Calculated properties

Within DFT-r2SCAN, a (310)-oriented surface of A15 SnZr3 (No. 223) is found to have a γ_surf of 1.62 J/m².
A (0001)-oriented surface of Ga3MgPt3 (No. 160) was studied in DFT-r2SCAN, where its γ_surf equals 1.22 J/m².
A (211)-oriented surface of CuInS4Sn thiospinel (No. 74) was studied in DFT-r2SCAN, where its γ_surf equals 0.50 J/m².
The (2-1-13) surface of Li8CeO6 (R-3) was studied in DFT-r2SCAN, where its γ_surf equals 0.72 J/m².
Within DFT-r2SCAN, a (203)-oriented surface of Al2TiV (No. 123) is found to have a γ_surf of 1.87 J/m².
Within DFT-r2SCAN, a (2-1-13)-oriented surface of Ga3GeNi4 (No. 146) (nonmagnetic calculation) is found to have a γ_surf of 1.49 J/m².
A (213)-oriented surface of chalcopyrite-type Sb2SnZn was studied in DFT-r2SCAN (remark: may be polar), where its γ_surf equals 0.59 J/m².
Within r2SCAN+U, a (100)-oriented surface of Ni2O4Si spinel (remark: may be polar) is found to have a γ_surf of 2.41 J/m².
The (10-11) surface of ZrFe6Ge4 (R-3m) was studied in DFT-r2SCAN, where its γ_surf equals 1.61 J/m².
A (20-3)-oriented surface of Cu2S2Te (No. 12) was studied in r2SCAN+rVV10 (remark: perhaps lowered by a distortion), where its γ_surf equals 0.12 J/m².
A (010)-oriented surface of AlAsSeZn (No. 31) was studied in DFT-r2SCAN, where its γ_surf equals 0.37 J/m².
Within DFT-r2SCAN, the (100) surface of Cu2CdSiTe2S2 (C2) is found to have a γ_surf of 0.27 J/m².
Within DFT-r2SCAN, the (311) surface of Pd13Te3 (Fd-3m) is found to have a γ_surf of 1.22 J/m².
Within DFT-r2SCAN, a (001)-oriented surface of Cd3HoPb (No. 74) is found to have a γ_surf of 0.67 J/m².
A (021)-oriented surface of O10Sr5Ta2 (No. 4) was studied in DFT-r2SCAN (remark: may be polar), where its γ_surf equals 0.95 J/m².
A (40-1)-oriented surface of Cd7Pt4Sr3 (No. 12) was studied in DFT-r2SCAN, where its γ_surf equals 0.80 J/m².
Within r2SCAN+rVV10, a (102)-oriented surface of AgCuMgSiTe4 (No. 82) is found to have a γ_surf of 0.47 J/m².
Within DFT-r2SCAN, a (11-20)-oriented surface of Ac6IrO12 (No. 148) is found to have a γ_surf of 0.88 J/m².
Within DFT-r2SCAN, the (10-10) surface of Lu6RhBi2 (P-62m) is found to have a γ_surf of 0.87 J/m².
Within DFT-r2SCAN, a (010)-oriented surface of MoNb2Ti3 (No. 11) is found to have a γ_surf of 2.17 J/m².
Within r2SCAN+rVV10, the (0001) surface of LaHI2 (P63/mmc) is found to have a γ_surf of 0.11 J/m².
A (01-15)-oriented surface of F6IrZn (No. 148) was studied in DFT-r2SCAN, where its γ_surf equals 0.50 J/m².
Within DFT-r2SCAN, the (110) surface of TiPt8 (I4/mmm) is found to have a γ_surf of 1.90 J/m².
A (211)-oriented surface of Ag3Te4Zr (No. 215) was studied in DFT-r2SCAN, where its γ_surf equals 0.39 J/m².
Within DFT-r2SCAN, the (10-11) surface of SmMn6Sn6 (P6/mmm) is found to have a γ_surf of 0.89 J/m².
Within DFT-r2SCAN, the (20-25) surface of CsMnH3 (R-3m) (remark: may be polar) is found to have a γ_surf of 0.30 J/m².
Within DFT-r2SCAN, a (100)-oriented surface of defect chalcopyrite CdIn2Te4 is found to have a γ_surf of 0.37 J/m².
A (11-20)-oriented surface of Bi3S6Y (No. 148) was studied in r2SCAN+rVV10, where its γ_surf equals 0.37 J/m².
Within DFT-r2SCAN, a (311)-oriented surface of ReTiW2 (No. 216) is found to have a γ_surf of 3.68 J/m².
Within DFT-r2SCAN, a (01-15)-oriented surface of Ag3In3Mg (No. 160) is found to have a γ_surf of 0.61 J/m².
The (110) surface of MnFe4Si3 (Im-3m) was studied in DFT-r2SCAN, where its γ_surf equals 2.16 J/m².
Within DFT-r2SCAN, a (113)-oriented surface of AlGe3Hf2 (No. 38) is found to have a γ_surf of 1.48 J/m².